- CuInP2S6-type monolayer of CuSbP2S6, polar-start relaxation, P pointing up: DFT-LDA (remark: not checked against measurements; another form is lower than the polar one) valence band maximum relative to the vacuum above -5.722 eV, conduction band minimum relative to the vacuum above -4.044 eV
- a bilayer of HfSSe (S-Hf-Se from the bottom) on HfSe2 in AbC AcB stacking, sites lettered from the bottom, anions in capitals, strained to a common lattice: r²SCAN+rVV10 (remark: not checked against measurements) valence band maximum relative to the vacuum above (at Γ) -5.843 eV, share of the valence band maximum on layer 1 from the bottom 99 %, share of the valence band maximum on layer 2 from the bottom 1 %, conduction band minimum relative to the vacuum above (at M) -5.035 eV, share of the conduction band minimum on layer 1 from the bottom 70 %, share of the conduction band minimum on layer 2 from the bottom 30 %
- bilayer of GaSe-type GaInS2 (S-In-Ga-S from the bottom) on SnSe2 in AbC BccB stacking, site order bottom to top, uppercase = anion, coherently strained layers: DFT-LDA (remark: not checked against measurements) valence band maximum relative to the vacuum above -5.645 eV, conduction band minimum relative to the vacuum above -5.077 eV
- bilayer of BiTeBr (Br-Bi-Te from the bottom) on BiTeBr (Te-Bi-Br from the bottom) in AbC BcA stacking, registry given bottom first, anions in caps: optB86b-vdW (remark: not checked against measurements) valence band maximum relative to the vacuum above -5.781 eV, conduction band minimum relative to the vacuum above -4.228 eV
- a 6-layer stack of BN in Ab Bc Ab Bc Ca Bc stacking, sites lettered from the bottom, anions in capitals: DFT-LDA (remark: not checked against measurements) valence band maximum relative to the vacuum above -5.988 eV, conduction band minimum relative to the vacuum above -1.974 eV
- AbC AbC-stacked parallel CdCl2-on-HfSe2 heterobilayer, site order bottom to top, uppercase = anion, coherently strained layers: r²SCAN+rVV10 (remark: not checked against measurements) valence band maximum relative to the vacuum above (at Γ) -5.900 eV, share of the valence band maximum on layer 1 from the bottom 100 %, share of the valence band maximum on layer 2 from the bottom 0.00 %, conduction band minimum relative to the vacuum above (at M) -4.895 eV, share of the conduction band minimum on layer 1 from the bottom 100 %, share of the conduction band minimum on layer 2 from the bottom 0.00 %
- parallel bilayer of Sb2Te3 in AbCaB CaBcA stacking, registry given bottom first, anions in caps: r²SCAN+rVV10 (remark: not checked against measurements) valence band maximum relative to the vacuum above (at 0.04 of the way from Γ to K) -4.843 eV, share of the valence band maximum on layer 1 from the bottom 50 %, share of the valence band maximum on layer 2 from the bottom 50 %, conduction band minimum relative to the vacuum above (at Γ) -4.241 eV, share of the conduction band minimum on layer 1 from the bottom 50 %, share of the conduction band minimum on layer 2 from the bottom 50 %
- bilayer of GaSe-type In2SSe (S-In-In-Se from the bottom) on InSe in AbbA CbbC stacking, site order bottom to top, uppercase = anion, coherently strained layers: DFT-LDA (remark: not checked against measurements) valence band maximum relative to the vacuum above -5.752 eV, conduction band minimum relative to the vacuum above -4.687 eV